DFT results

r2SCAN+rVV10 predicts that Br incorporated on the C sublattice in AgNCO in P21/m, No. 11 (1 in 8) has a substitution energy of 4.6 eV.
PET-OMat-S (machine-learned potential) predicts that Sb substituting for Te in CuInSTe in Cc (1 in 8) has a substitution energy of 0.8 eV.
r²SCAN predicts that S incorporated on the Te sublattice in Cu3NbSe3Te in R3m, No. 160 (1 in 4) has a substitution energy of -0.7 eV.
r²SCAN gives Ru incorporated on the Ca sublattice in K2NiF4-type Ca2SiO4 (1 in 10) a substitution energy of 7.9 eV.
HSE gives Zr incorporated on the Pd sublattice in B2 PdCu in Pm-3m, No. 221 (1 in 16) a substitution energy of -1.5 eV.
GGA-PBEsol gives Ba substituting for K (8-fold site) in K3NbO8 in I-42m (1 in 12) (remark: doubtful) a substitution energy of -0.5 eV.
r2SCAN+rVV10 gives Ti incorporated on the Cr sublattice in CrSbSe3 in Pnma, No. 62 (1 in 8) (remark: doubtful: it includes the strain energy of another functional's geometry) a substitution energy of -1.0 eV.
GGA-PBEsol gives Os substituting for Fe (next to 4 Hf and 4 Zr) in Hf3ZrFe4 in P4/mmm (1 in 16) a substitution energy of -0.5 eV.